The bound Cl–vacancy pair, with the vacancy on the Ru site, in tetragonal ruthenium dioxide [P4$_2$/mnm, No. 136] (Cl coordinated by 1 O) was studied in DFT (r2SCAN) (remark: run without spin, though r2SCAN would give the crystal moments), where its q$_{Bader}$(Cl) equals 0.54 e and its Bader atomic volume of chlorine equals 14.2 Å^3.